Computed values

Formula  Symmetry  Theory  Result
ordered In0.5Ga0.5S  #15  PET-OMat-S+D3(BJ) (machine-learned potential)  isotropic shear modulus μ (Hill approximation) 13.83 GPa; aggregate Young's modulus Y (VRH) 34.86 GPa; largest normal-mode wavenumber at the simulation cell's Brillouin-zone center 371.6 1/cm; isotropic Poisson ratio (VRH) 0.260; aggregate compressional wave velocity V_P 3.091 km/s; v_t (polycrystal) 1.761 km/s
VMg3Se4  #215  PET-OMat-S (machine-learned potential)  isotropic shear modulus μ (Hill approximation) 8.43 GPa; aggregate Young's modulus Y (VRH) 22.10 GPa; elastic stiffness c11 32.44 GPa; elastic stiffness c12 12.95 GPa; elastic stiffness c44 7.65 GPa; isotropic Poisson ratio (VRH) 0.311
Al6P4AsSb  P3m1  PET-OMAD-S (machine-learned potential)  isotropic shear modulus μ (Hill approximation) 31.78 GPa; aggregate Young's modulus Y (VRH) 83.20 GPa; elastic stiffness c11 119.0 GPa; elastic stiffness c12 54.64 GPa; elastic stiffness c13 40.93 GPa; elastic stiffness c33 143.2 GPa
NiMnCr4Se8  #216  MACE-MPA-0 (machine-learned potential)  isotropic shear modulus μ (Hill approximation) 26.39 GPa; aggregate Young's modulus Y (VRH) 70.60 GPa; elastic stiffness c11 101.2 GPa; elastic stiffness c12 57.95 GPa; elastic stiffness c44 30.14 GPa; isotropic Poisson ratio (VRH) 0.337
La4SiSeS2  #10  PET-OMat-S (machine-learned potential)  isotropic shear modulus μ (Hill approximation) 36.09 GPa; aggregate Young's modulus Y (VRH) 91.79 GPa; isotropic Poisson ratio (VRH) 0.272; aggregate compressional wave velocity V_P 4.580 km/s; v_t (polycrystal) 2.564 km/s; Θ_D (elastic) 281.6 K
AlGa3P2Sb2  #6  PET-MAD-S 1.6 (machine-learned potential)  isotropic shear modulus μ (Hill approximation) 38.79 GPa; aggregate Young's modulus Y (VRH) 96.40 GPa; largest normal-mode wavenumber at the simulation cell's Brillouin-zone center 420.5 1/cm; energy of mixing ΔE_mix (reference states: Al2PSb and Ga2PSb, both in space group Pmc21) 2.791 meV per atom; isotropic Poisson ratio (VRH) 0.242; estimated Vickers hardness (empirical correlation) 5.858 GPa
BaPdInSn  #160  PET-OMat-S (machine-learned potential)  isotropic shear modulus μ (Hill approximation) 17.92 GPa; aggregate Young's modulus Y (VRH) 47.23 GPa; elastic stiffness c11 75.65 GPa; elastic stiffness c12 40.48 GPa; elastic stiffness c13 29.87 GPa; elastic stiffness c33 50.32 GPa
ordered PbSi0.5Ge1.5  #8  PET-MAD-S 1.6 (machine-learned potential)  isotropic shear modulus μ (Hill approximation) 26.01 GPa; aggregate Young's modulus Y (VRH) 66.60 GPa; isotropic Poisson ratio (VRH) 0.280; aggregate compressional wave velocity V_P 3.614 km/s; v_t (polycrystal) 1.997 km/s; Θ_D (elastic) 218.1 K
Mg2Zn5S7  #160  PET-OMat-S (machine-learned potential)  isotropic shear modulus μ (Hill approximation) 28.48 GPa; aggregate Young's modulus Y (VRH) 74.51 GPa; elastic stiffness c11 105.4 GPa; elastic stiffness c12 47.65 GPa; elastic stiffness c13 38.06 GPa; elastic stiffness c33 124.1 GPa
Ga5AlAs4Sb2  #156  PET-OMAD-S (machine-learned potential)  isotropic shear modulus μ (Hill approximation) 32.91 GPa; aggregate Young's modulus Y (VRH) 83.08 GPa; elastic stiffness c11 105.5 GPa; elastic stiffness c12 40.86 GPa; elastic stiffness c13 26.01 GPa; elastic stiffness c33 127.4 GPa
MoAl  #65  PET-OMAD-S (machine-learned potential)  isotropic shear modulus μ (Hill approximation) 78.61 GPa; aggregate Young's modulus Y (VRH) 206.7 GPa; isotropic Poisson ratio (VRH) 0.315; aggregate compressional wave velocity V_P 6.511 km/s; v_t (polycrystal) 3.386 km/s; Θ_D (elastic) 458.6 K
ZrTi2C  #65  SevenNet-l3i5 (machine-learned potential)  isotropic shear modulus μ (Hill approximation) 28.33 GPa; aggregate Young's modulus Y (VRH) 77.10 GPa; isotropic Poisson ratio (VRH) 0.361; aggregate compressional wave velocity V_P 5.005 km/s; v_t (polycrystal) 2.335 km/s; Θ_D (elastic) 311.3 K